r²SCAN gives SnIr2Ca2 (C2/c) an elastic constant (C44) of 33.4 GPa, an elastic constant (C55) of 42.7 GPa, an elastic constant (C66) of 47.5 GPa, an elastic constant (C15) of -28.4 GPa, an elastic constant (C25) of -3.3 GPa and an elastic constant (C35) of -10.6 GPa.
r2SCAN+U+rVV10 predicts that vanadyl molybdate (VMoO5) (Cm) has a hole mass (along b) of 1.7 m_e, a hole mass (normal to the bc plane) of 2.4 m_e and a hole mass (along c) of 19 m_e.
r²SCAN gives Rh3LiFr2F12 (R-3m) an electron density of states mass of 13 m_e, an effective density of conduction states at 300 K of 1.2e+21 per cm³, a distance to the next conduction band of 0.00 eV, a hole mass of 11 m_e, a hole density of states mass of 11 m_e and an effective density of valence states at 300 K of 9.3e+20 per cm³.
r²SCAN predicts that Rh5Ge7 (I4mm) has an absorption of a small sphere in water (400 to 700 nm) of 12 μm²/μm³ and an absorption of a small sphere in water (700 to 1350 nm) of 3.8 μm²/μm³.